Simulation summary

r2SCAN meta-GGA gives TiAlGe (space group P4/nmm, no. 129) an orbital-resolved DOS at E_F for Ti 3d (eV⁻¹ per Ti atom) of 1.08, an orbital-resolved DOS at E_F for Al 3p (eV⁻¹ per Al atom) of 0.099, an orbital-resolved DOS at E_F for Ge 4s (eV⁻¹ per Ge atom) of 0.012 and an orbital-resolved DOS at E_F for Ge 4p (eV⁻¹ per Ge atom) of 0.18. r2SCAN meta-GGA gives Ba2NbOS3 (space group Immm, no. 71) an orbital-resolved DOS at E_F for Ba 5d (eV⁻¹ per Ba atom) of 0.027, an orbital-resolved DOS at E_F for Nb 4d (eV⁻¹ per Nb atom) of 1.00, an orbital-resolved DOS at E_F for O 2p (eV⁻¹ per O atom) of 0.018 and an orbital-resolved DOS at E_F for S 3p (eV⁻¹ per S atom) of 0.096. r2SCAN meta-GGA gives ScNiP2 (space group P4/nmm, no. 129) an orbital-resolved DOS at E_F for Sc 3d (eV⁻¹ per Sc atom) of 0.54, an orbital-resolved DOS at E_F for Ni 3d (eV⁻¹ per Ni atom) of 1.09 and an orbital-resolved DOS at E_F for P 3p (eV⁻¹ per P atom) of 0.36. r2SCAN meta-GGA predicts that Ca2Pd6BiSb (space group C2/m, no. 12) has an orbital-resolved DOS at E_F for Ca 3d (eV⁻¹ per Ca atom) of 0.13, an orbital-resolved DOS at E_F for Pd 4d (eV⁻¹ per Pd atom) of 0.17, an orbital-resolved DOS at E_F for Bi 6s (eV⁻¹ per Bi atom) of 0.045, an orbital-resolved DOS at E_F for Bi 6p (eV⁻¹ per Bi atom) of 0.29, an orbital-resolved DOS at E_F for Sb 5s (eV⁻¹ per Sb atom) of 0.044 and an orbital-resolved DOS at E_F for Sb 5p (eV⁻¹ per Sb atom) of 0.31.